Compound  Space group  System  Theory  Remark  Top optical phonon [cm-1]  lab value
In3Au3N2Sb2  #99  -  PET-MAD-S 1.6 (machine-learned potential)  without LO-TO splitting  502  -
Na2HCl  #166  -  PET-OMat-S+D3(BJ) (machine-learned potential)  without LO-TO splitting  695  -
Sn4Ge7Si  #156  -  GFN1-xTB (tight binding)  without LO-TO splitting  291  -
zinc blende Sn0.5Ge0.5  -  at a pressure of 4.5 GPa  PBE  without LO-TO splitting  242  -
NaSbTe2  #166  uniaxially strained by +3.6% along [0001]  PBEsol  without LO-TO splitting  166  -
ZnMoCs2F6  #225  -  MACE-MPA-0 (machine-learned potential)  without LO-TO splitting  476  -
Zr2CaSrO6  #123  -  SevenNet-l3i5+D3(BJ) (machine-learned potential)  without LO-TO splitting  838  -
B2 GaRu  #221  -  r2SCAN  without LO-TO splitting  209  -
AlNiCo  #216  -  SevenNet-l3i5 (machine-learned potential)  without LO-TO splitting  306  -
AlP  -  freestanding sheet  PW91  without LO-TO splitting  526  -
GaInY2O6  #187  -  PBEsol  without LO-TO splitting  693  -
GaBP2  #156  uniaxially strained by +1% along [0001]  PET-MAD-S 1.6 (machine-learned potential)  without LO-TO splitting  701  -
TiZr2S6  #164  -  MACE-MPA-0 (machine-learned potential)  without LO-TO splitting  314  -
ordered HgSe0.8Te0.2  #119  +2% axial strain along [001] at fixed cross-section  Stillinger-Weber (force field)  without LO-TO splitting  209  -
Bi2Th  #129  at a pressure of 1 GPa  PET-OMat-S (machine-learned potential)  without LO-TO splitting  112  -
HfZrO4  I-4m2  +1.5% shear strain between [110] and [001]  PBEsol  without LO-TO splitting  629  -
GdSm  #194  -  MACE-MPA-0 (machine-learned potential)  without LO-TO splitting  76  -
Ga3SbN4  #8  -  GFN1-xTB (tight binding)  without LO-TO splitting  600  -
Sr2SnTiO6  Pmm2  -  SevenNet-l3i5 (machine-learned potential)  without LO-TO splitting  733  -
cubic diamond (C)  -  +1% (001) biaxial strain  LDA  without LO-TO splitting  1318  unstrained C (diamond, Fd-3m): highest zone-centre phonon = 1332 cm⁻¹ (single crystal, Raman)
ordered Sc0.5Al0.5N  #123  +2% axial strain along [100] at fixed cross-section  RPBE  without LO-TO splitting  596  -
Ga3InTe2Se2  #156  -  PBE+D3(BJ)  without LO-TO splitting  287  -
Cs2AuInBr6  Fm-3m  -  PET-OMAD-S (machine-learned potential)  without LO-TO splitting  162  -
FePd2Co2  #160  -  PET-OMat-S (machine-learned potential)  without LO-TO splitting  253  -